We ran r²SCAN on an O atom (bonded to 2 In and 1 Zn; 2.68 Å from the defect) at interstitial H (charge -1; as a hydroxyl; nearest metals Zn at 2.4 Å, Zn at 2.5 Å, In at 2.7 Å, In at 2.8 Å and Ga at 3.2 Å) in a-InGaZnO4 obtained at a quenching rate of 270 K ps⁻¹ (remark: such values missed their lab check; a learned potential made the glass; metals trap two of the electrons, and in HSE06 such forms are almost never as stable as charge +1) and found that its C_Q(¹⁷O) is 4.45 MHz and its EFG asymmetry parameter η is 0.75.